Within DFT (PBEsol), tetragonal SnPbTe2 [No. 123] (uniaxial strain ∥ [100]: +1.5%) is found to have a c lattice constant of 6.370 angstrom, a ρ_calc of 7.424 g cm⁻³, an avg. NN distance r_NN of 3.185 angstrom, a smallest first-neighbour distance of tin of 3.185 angstrom, a longest Sn bond length in the first coordination shell of 3.195 angstrom and a mean transverse normal strain of -0.461 %. Within DFT (PBE), SnSiSe4 [P2] is found to have a ρ_calc of 4.255 g cm⁻³, an avg. NN distance r_NN of 2.389 angstrom, a unit-cell parameter a of 7.453 angstrom, a unit cell dimension b of 6.198 angstrom, a c lattice constant of 11.73 angstrom and an interaxial angle β in the conventional cell of 90.74 deg. L12 GaPt3 was studied in CHGNet 0.3.0 (machine-learned potential), where its lowest ω_opt(Γ) (< 0 if imaginary) equals 19.05 cm^-1. Ca3BN3 [P4/mmm] (+2.25% uniaxial strain along [100], other dimensions held) was studied in DFT (PBEsol), where its conduction-band effective mass equals 0.35 m₀.